At the HSE06+rVV10 on r²SCAN+rVV10 geometries level, one iron atom on an unsupported 1T-phase HfSe2 monolayer with one selenium vacancy on the upper side (remark: the same calculation in r2SCAN+rVV10 missed its lab check) shows a binding energy (at its deepest site, against the free atom, positive if bound) of 2.88 eV, an energy relative to the free atom (at the transition state for passing through) of -1.67 eV, an energy relative to an adatom on the pristine sheet (at its deepest site) of -0.33 eV and an energy relative to an adatom on the pristine sheet (at the transition state for passing through) of 0.89 eV.
According to HSE06+rVV10 on r²SCAN+rVV10 geometries, one Hf atom on a free-standing 1H-WS2 sheet missing one complete WS_6 trigonal prism (remark: the same calculation in r2SCAN+rVV10 missed its lab check; the empty opening is metastable) has a binding energy (at its deepest site, against the free atom, positive if bound) of 9.41 eV, an energy relative to the free atom (at the transition state for passing through) of -9.20 eV, an energy relative to an adatom on the pristine sheet (at its deepest site) of -7.42 eV and an energy relative to an adatom on the pristine sheet (at the transition state for passing through) of -7.21 eV.
At the rev-vdW-DF2 level, single Zr adatom on a free-standing pristine 1H-NbS2 monolayer (remark: the same calculation in r2SCAN+rVV10 missed its lab check) shows a binding energy (at its deepest site, against the free atom, positive if bound) of 8.02 eV, an energy relative to the free atom (at the transition state for passing through) of -4.68 eV, an energy relative to bulk Zr (at its deepest site) of -1.67 eV and an energy relative to bulk Zr (at the transition state for passing through) of 1.67 eV.
According to RPBE on rescaled r²SCAN geometries, the substitutional-interstitial Al-B pair (Al on the Cu site) in Cu (Fm-3m) (separated by 2.15 Å, 4 host atoms adjacent to both, 5 Cu around B, 108-site supercell) (remark: not checked against measurements; the lone B has another site of nearly the same energy) has a binding energy (positive if they attract) of -0.209 eV.
According to r²SCAN+rVV10, Ru adatom on a free-standing h-BN monolayer with a 21.8° 5-7 grain boundary with B-B bonds (remark: this method missed its lab check) has a binding energy (at its deepest site, against the free atom, positive if bound) of 1.90 eV, an energy relative to the free atom (at the transition state for passing through) of 0.65 eV, an energy relative to bulk Ru (at its deepest site) of 4.77 eV, an energy relative to bulk Ru (at the transition state for passing through) of 7.32 eV, an energy relative to an adatom on the pristine sheet (at its deepest site) of -1.02 eV and an energy relative to an adatom on the pristine sheet (at the transition state for passing through) of 1.54 eV.
At the r²SCAN+rVV10 level, one Sc atom on a freestanding ML h-BN membrane with a single B-site vacancy (V_B) (remark: this method missed its lab check) shows a binding energy (at its deepest site, against the free atom, positive if bound) of 11.73 eV, an energy relative to the free atom (at the transition state for passing through) of -9.59 eV, an energy relative to bulk Sc (at its deepest site) of -7.54 eV, an energy relative to bulk Sc (at the transition state for passing through) of -5.40 eV, an energy relative to an adatom on the pristine sheet (at its deepest site) of -11.08 eV and an energy relative to an adatom on the pristine sheet (at the transition state for passing through) of -8.94 eV.
According to RPBE on rescaled r²SCAN geometries, the N-O pair (N off-centre on a vacant Ni site and O off-centre on a vacant Ni site) in NiAl (Pm-3m) (CsCl type structure, 108-site supercell) (remark: not checked against measurements; may include binding to the vacancies beside the guests; the two sharing one site, which wasn't tried, may be lower; the interaction reaches far, so further shells and periodic images may matter) has a binding energy (of the most stable configuration found, positive if they attract) of 1.236 eV.
According to RPBE on r²SCAN+rVV10 geometries, one Pd atom on free-standing pristine monolayer 1T-HfS2 (remark: the same calculation in r2SCAN+rVV10 missed its lab check) has a binding energy (at its deepest site, against the free atom, positive if bound) of 2.50 eV.